Simulation summary

[r²SCAN on rescaled RPBE geometries] elemental iron (Fe) (space group Im3̄m), N trapped at a vacancy, ferromagnetic, N with 5 Fe neighbors, vacancy formation included, N referenced to gas-phase N₂ (remark: not checked against measurements; this functional tends to overestimate metals' moments): heat of solution without zero-point correction = 1.38 eV, solution energy including RPBE zero-point energy = 1.39 eV
[PBE0-D3(BJ) on r²SCAN+rVV10 geometries] HfO₂ with an amorphous structure, reaction Hf-O + HBr → Hf-Br + H-O of one molecule with one Hf-O bond, for cleavage of one 1.92 Å bond selected for a low transition-state energy, where the attacked Hf has 7 O neighbors and the departing O has 2 Hf neighbors, with an Hf–O–Hf angle of 113° (remark: a learned potential made the glass): calculated E_g(Γ) before the molecule arrives = 6.44 eV
[HSE06 (relaxed in HSE06)] H interstitial in low-density amorphous InGaZnO₄ (5.24 g/cm³), mean over samples, E_F = E_CBM, vs. ½H₂ (remark: a learned potential made the glass; not checked against measurements): formation energy of the most favorable site in the +1 charge state = -0.91 eV, energy of formation at the most favourable site (charge -1, only the hydride included at -1) = 0.29 eV
[r²SCAN + transition-state theory with a kT/h prefactor] a regular O atom near the interface of amorphous HfO2 on amorphous InGaZnO4, 1.8 Å into the amorphous HfO2 from interface 2, total charge +1, reaction: O-H → H on another O, sought towards the channel's middle (remark: one path at one site in one model; not checked against measurements): common logarithm of the forward rate coefficient in s⁻¹, with zero-point correction, at 125 °C = 3.8, common logarithm of the forward rate coefficient in s⁻¹, with zero-point correction, at 400 °C = 7.7
[PBEsol ΔSCF on r²SCAN+rVV10 geometries] bare MgO(100) surface, surface O atom (bonded to 4 Mg, and to Si of the adsorbate; 0.3 Å above the adsorbate-free surface's top heavy atom) beside reacted trisilylamine (rearranged), at a coverage of 0.71/nm² (remark: its lab check passed, but had no case like this; other products may be lower): oxygen 1s ionisation energy referred to the adsorbate-free surface's vacuum level after calibration against a single measured line = 535.81 eV, ΔE_B(O 1s) relative to the substrate line = 1.77 eV
[PBEsol on rescaled r²SCAN geometries] Cu (space group Fm-3m), cleavage on the (210) plane, cut between atomic planes 0.80 Å apart (remark: not checked against measurements): relaxed W_sep (1×1 cell, total for the two surfaces) = 4.00 J m⁻², unrelaxed work of separation (both surfaces combined) = 4.13 J m⁻², peak cohesive stress in unrelaxed cleavage, approximated by the stress at r2SCAN's peak-stress opening = 24.2 GPa
[PBE0-D3(BJ)//ωB97X-D3(BJ)] gas-phase dissociation GaMe2F → GaMe2 + F (remark: not checked against measurements): energy required to break the bond at T = 0 K = 5.66 eV
[HISS] an O vacancy near the interface of amorphous Al2O3 on β-Ga2O3(-201), 2.6 Å into the amorphous Al2O3 from interface 2, at a site bonded to 3 Al, Fermi level at the VBM of β-Ga2O3, against O2 molecules (remark: one site in one model; includes a wider rearrangement of the stack; not converged with the cell's size; a lower structure may be missing; not checked against measurements): E_f (q = +2) = -2.54 eV
[transition-state theory with Eckart tunneling on ωB97M-V//ωB97X-D3(BJ)] the gas-phase ligand exchange NbF5 + SiH2I2 → NbF4I + SiH2FI (remark: not checked against measurements): decadic logarithm of the fraction of reactive collisions in the infinite-pressure limit at 100 °C = -12.1, decadic logarithm of the fraction of reactive collisions in the infinite-pressure limit at 200 °C = -10.7, decadic logarithm of the fraction of reactive collisions in the infinite-pressure limit at 300 °C = -9.8, decadic logarithm of the fraction of reactive collisions in the infinite-pressure limit at 400 °C = -9.1
[rev-vdW-DF2] alpha-cristobalite SiO₂ (101) surface carrying 4.9 × 10¹⁴ single silanols/cm², band of the antisymmetric deformation of CH3 bonded to O (4 modes per cell) at the reacting site after the step O-H* + SiPh(OMe)3 → O-SiPh(OMe)2* + MeOH, cell area 1.6 nm² (remark: not checked against measurements; the product may have lower forms): I_IR per cell (E ⊥ surface) = 6.7 km/mol
[RPBE//rev-vdW-DF2] Si transfer from adsorbed SiCH₂CHCH₂ to the Ni/Si-terminated NiSi(111) surface to give CH₂CHCH₂* and Si* (remark: a pose that displaces a surface atom is lower): reaction barrier measured from the adsorbed reactant = 0.07 eV
[one-shot HSE06 on r²SCAN+rVV10 orbitals and geometries] free-standing α-Al₂O₃ in the corundum structure (R3̄c, (0001) slab, thickness = 8 cation layers), indices in the a, b, c = 4.8, 4.8, 13.0 Å setting, adsorbate-free (remark: not checked against measurements; the k-mesh can miss a band edge): electron affinity from the bulk CBM, averaged over both surfaces = -0.55 eV